Calculated properties

With HSE06+SOC, we obtain for BeGeAsP (space group Cc, monoclinic) an intrinsic conductivity per unit relaxation time (σ/τ) along the best-conducting principal axis at T = 900 K of 0.0023 ×10¹⁸ per Ω m s, an undoped electrical conductivity normalised by relaxation time τ (second principal axis, 900 K) of 0.0017 ×10¹⁸ per Ω m s and an undoped electrical conductivity over relaxation time along the third principal axis at 900 K of 0.0010 ×10¹⁸ per Ω m s.

With HSE06+SOC, we obtain for pyrite-type PtBi2 (space group Pa-3, cubic) an intrinsic charge-carrier density (n_i, 300 K) of 3.6e+20 cm⁻³, an intrinsic charge-carrier density (n_i, 600 K) of 4.2e+20 cm⁻³ and an intrinsic charge-carrier density (n_i, 900 K) of 5.3e+20 cm⁻³.

Calculations on huntite-type YGa3(BO3)4 (space group R32, rhombohedral) (300 K) with r2SCAN meta-GGA yield a cubic anharmonic force as a percentage of the harmonic force at classical thermal displacements of 12, a four-phonon share of heat-carrying phonon scattering in per cent of 17 and a percent of lattice heat conduction due to interband phonon tunneling of 11.

Experimentally, GeSe (Pnma) has a refractive index of 4.25 (at 589 nm). With HSE06 hybrid DFT, we obtain for GeSe (space group R3m, rhombohedral) an electronic part of the relative permittivity (ε_el) of 18.2, a RI of 4.27, a linear birefringence of 0.243, a normal-incidence reflectance below the band gap of 0.385 and an electronic dipole polarizability of 9.69 Å³ per formula unit.

With r2SCAN+SOC, we obtain for n-type conduction in BaNbO2N (space group P4mm, tetragonal) a Seebeck coefficient S at T = 900 K and doping concentration 1e+18 cm⁻³ of -646 μV K⁻¹, a Seebeck coefficient S at T = 900 K and doping concentration 1e+19 cm⁻³ of -448 μV K⁻¹, a Seebeck coefficient S at T = 900 K and doping concentration 1e+20 cm⁻³ of -253 μV K⁻¹ and a Seebeck coefficient S at T = 900 K and doping concentration 1e+21 cm⁻³ of -76 μV K⁻¹.

With r2SCAN+U, we obtain for AgMnF6 (space group P-1) a net magnetization of 0.25 μB/atom.

With PBEsol+SOC, we obtain for Sr2PdAu3Al4 (space group P-4m2, tetragonal) a phonon energy at 50% accumulation of the 77 K electrical resistivity of 6.9 meV.

Calculations on n-type conduction in AgBiSCl2 (space group Cmcm, orthorhombic) with r2SCAN+SOC (remark: The undoped crystal's own electrons and holes change the coefficient by 10 μV/K or more up to 10¹⁸ per cm³ at 900 K, and the second set's often at heavier doping and lower temperature too. Those values hang on the gap, and on giving electrons and holes the same relaxation time. r2SCAN usually makes a gap too narrow. HSE06 gives these bands a gap of 1.55 eV) yield a Seebeck coefficient S at T = 900 K and doping concentration 1e+18 cm⁻³ of -410 μV K⁻¹, a Seebeck coefficient S at T = 900 K and doping concentration 1e+19 cm⁻³ of -434 μV K⁻¹, a Seebeck coefficient S at T = 900 K and doping concentration 1e+20 cm⁻³ of -245 μV K⁻¹ and a Seebeck coefficient S at T = 900 K and doping concentration 1e+21 cm⁻³ of -80 μV K⁻¹.

Calculations on electrons in KBrF4 (space group I4/mcm) with HSE06+SOC yield a Seebeck coefficient S at T = 900 K and doping concentration 1e+18 cm⁻³ of -688 μV K⁻¹, a Seebeck coefficient S at T = 900 K and doping concentration 1e+19 cm⁻³ of -490 μV K⁻¹, a Seebeck coefficient S at T = 900 K and doping concentration 1e+20 cm⁻³ of -296 μV K⁻¹ and a Seebeck coefficient S at T = 900 K and doping concentration 1e+21 cm⁻³ of -123 μV K⁻¹.

Calculations on Ca2TaWN5 (space group Cmc2_1, orthorhombic) (600 K) with r2SCAN meta-GGA yield a phonon thermal conductivity in the a direction inside one 100 nm grain of 3.7 W/m-K, a b-axis κ_ph within one 100 nm crystallite of 1.2 W/m-K and a c-axis lattice thermal conductivity of a single 100 nm grain of 1.1 W/m-K.

With r2SCAN+rVV10, we obtain for GeSeS (space group Pmm2, orthorhombic) (300 K) a heat-carrier mean free path (median) of 38 nm, a median v_g of heat-carrying phonons of 3.6 km s⁻¹ and a median lifetime of the phonons responsible for heat conduction of 11 ps.

With r2SCAN+SOC, we obtain for p-type transport in Ba2Ca2P2S (space group I4/mmm, tetragonal) (remark: The undoped crystal's own electrons and holes change the coefficient by 10 μV/K or more up to 10¹⁹ per cm³ at 900 K, and the second set's often at heavier doping and lower temperature too. Those values hang on the gap, and on giving electrons and holes the same relaxation time. r2SCAN usually makes a gap too narrow. HSE06 gives these bands a gap of 1.13 eV) a Seebeck coefficient S at T = 600 K and doping concentration 1e+18 cm⁻³ of 636 μV K⁻¹, a Seebeck coefficient S at T = 600 K and doping concentration 1e+19 cm⁻³ of 444 μV K⁻¹, a Seebeck coefficient S at T = 600 K and doping concentration 1e+20 cm⁻³ of 250 μV K⁻¹ and a Seebeck coefficient S at T = 600 K and doping concentration 1e+21 cm⁻³ of 93 μV K⁻¹.

Calculations on n-type conduction in Li2VO2(PO4) (space group Pna2_1, orthorhombic) with r2SCAN+SOC (remark: The electrons are so heavy that they may hop rather than move in bands, which the calculation assumes) yield a Seebeck coefficient S at T = 900 K and doping concentration 1e+18 cm⁻³ of -827 μV K⁻¹, a Seebeck coefficient S at T = 900 K and doping concentration 1e+19 cm⁻³ of -629 μV K⁻¹, a Seebeck coefficient S at T = 900 K and doping concentration 1e+20 cm⁻³ of -430 μV K⁻¹ and a Seebeck coefficient S at T = 900 K and doping concentration 1e+21 cm⁻³ of -230 μV K⁻¹.

Calculations on InAl3P4 (space group P-43m, cubic) with r2SCAN meta-GGA (remark: without LO-TO splitting) yield a highest Γ-point phonon frequency of 426 cm^-1.

With r2SCAN meta-GGA, we obtain for double perovskite Sr2MgUO6 a shortest U–O bond length of 2.08 Å, a shortest Mg–O bond length of 2.11 Å and a shortest Sr–O bond length of 2.52 Å.

With HSE06+SOC, we obtain for p-type transport in La3SbO7 (space group Cmcm, orthorhombic) a maximum PF/τ at 300 K of 8.2 ×10¹⁰ W/(m K² s), a maximum PF/τ at 600 K of 14 ×10¹⁰ W/(m K² s) and a maximum PF/τ at 900 K of 16 ×10¹⁰ W/(m K² s).

With r2SCAN meta-GGA, we obtain for Li2CuSb (space group F-43m) a one-dimensional rms displacement of Li atoms at 0 K of 0.095 Å, a one-dimensional rms displacement of Cu atoms at 0 K of 0.053 Å and a one-dimensional rms displacement of Sb atoms at 0 K of 0.038 Å.

With r2SCAN meta-GGA, we obtain for BaRhF6 (space group R-3, rhombohedral) an average volume per atom of 14.1 A^3/atom.

With HSE06+SOC, we obtain for electrons in ZnC4N6 (space group Pnma) a Seebeck coefficient S at T = 300 K and doping concentration 1e+18 cm⁻³ of -640 μV K⁻¹, a Seebeck coefficient S at T = 300 K and doping concentration 1e+19 cm⁻³ of -442 μV K⁻¹, a Seebeck coefficient S at T = 300 K and doping concentration 1e+20 cm⁻³ of -246 μV K⁻¹ and a Seebeck coefficient S at T = 300 K and doping concentration 1e+21 cm⁻³ of -74 μV K⁻¹.

Calculations on Ag2SiS3 (space group Cmc21) with r2SCAN meta-GGA yield a highest lattice vibrational frequency of 604 cm^-1, a highest zone-center longitudinal optical phonon frequency of 602 cm^-1, a DOS-weighted average phonon frequency ω_av of 211 cm^-1, a Debye temperature from the mean phonon frequency of 405 K, a maximum phonon gap of 43 cm^-1 and an energy of zero-point lattice vibrations of 39.2 meV/atom.

Calculations on NiMnSe2 (space group P-3m1, trigonal) (600 K) with r2SCAN meta-GGA yield a frequency at 50% cumulative lattice thermal conductivity of 84 cm^-1 and a frequency at 90% cumulative lattice thermal conductivity of 150 cm^-1.

With r2SCAN meta-GGA, we obtain for Zr2Si (space group I4/mcm, tetragonal) a frequency-pressure slope of the highest phonon mode of 3.6 cm-1/GPa, a Gruneisen parameter of the highest phonon mode of 1.40, a lowest mode gamma of vibrations at 50 cm-1 or higher of 1.29 and a B_0 of 131 GPa.

With r2SCAN+U, we obtain for CaNiPd3O8 (space group R-3m, rhombohedral) (600 K) a phonon thermal conductivity along the a axis of 12 W/m-K, a b-axis lattice thermal conductivity of 12 W/m-K and a lattice thermal conductivity along [001] of 2.4 W/m-K.

Calculations on Ag2MgSiTe4 (space group I-42m, tetragonal) with r2SCAN+rVV10 yield an rms displacement of Te along c at 298 K of 0.133 Å and a root mean square atomic displacement (Te, ⊥ c, 298 K) of 0.140 Å.

With r2SCAN+rVV10 and r2SCAN, we obtain for SrAl2Se2S2 (space group Cccm, orthorhombic) a centre of the most intense infrared absorption band of 377 cm^-1, an IR intensity of the most intense mode of 961 km/mol, an infrared intensity sum of 2510 km/mol and a wavenumber of the highest-lying longitudinal polar phonon of 487 cm^-1.

With r2SCAN meta-GGA, we obtain for ZnSnAsP (space group I2_12_12_1, orthorhombic) (300 K) a frequency at 50% cumulative lattice thermal conductivity of 35 cm^-1 and a frequency at 90% cumulative lattice thermal conductivity of 83 cm^-1.

Calculations on n-type conduction in SrAl4Sb2O12 (space group I4/m, tetragonal) with r2SCAN+SOC yield a Seebeck coefficient S at T = 300 K and doping concentration 1e+18 cm⁻³ of -388 μV K⁻¹, a Seebeck coefficient S at T = 300 K and doping concentration 1e+19 cm⁻³ of -199 μV K⁻¹ and a Seebeck coefficient S at T = 300 K and doping concentration 1e+20 cm⁻³ of -62 μV K⁻¹.

With r2SCAN+rVV10, we obtain for Ba3MgUS6 (space group R-3c, rhombohedral) (600 K) a frequency at 50% cumulative lattice thermal conductivity of 35 cm^-1 and a frequency at 90% cumulative lattice thermal conductivity of 94 cm^-1.

Calculations on n-type conduction in Rb3Cd2Cl7 (space group I4/mmm, tetragonal) with r2SCAN+SOC yield a Seebeck coefficient S at T = 900 K and doping concentration 1e+18 cm⁻³ of -549 μV K⁻¹, a Seebeck coefficient S at T = 900 K and doping concentration 1e+19 cm⁻³ of -351 μV K⁻¹ and a Seebeck coefficient S at T = 900 K and doping concentration 1e+20 cm⁻³ of -160 μV K⁻¹.

Experiment gives HfO2 (phase not stated) a static permittivity of 25 (298 K). Calculations on cotunnite HfO2 (space group Pnma) with r2SCAN meta-GGA yield a static dielectric constant ε_0 of 26.3.

With r2SCAN meta-GGA, we obtain for Ba3Al2Sn2 (space group Immm, orthorhombic) an RMS atomic displacement (Ba, a axis, 298 K) of 0.111 Å, an rms vibrational amplitude of Ba in the b direction at 298 K of 0.110 Å, an rms displacement of Ba along c at 298 K of 0.116 Å, an RMS atomic displacement (Al, a axis, 298 K) of 0.100 Å, an rms vibrational amplitude of Al in the b direction at 298 K of 0.141 Å and an rms displacement of Al along c at 298 K of 0.101 Å.

Calculations on NiFeSe4 (space group P2_1/c, monoclinic) (300 K) with r2SCAN meta-GGA yield a phonon thermal conductivity in the a direction inside one 100 nm grain of 7.5 W/m-K, a b-axis κ_ph within one 100 nm crystallite of 8.0 W/m-K and a c-axis lattice thermal conductivity of a single 100 nm grain of 7.9 W/m-K.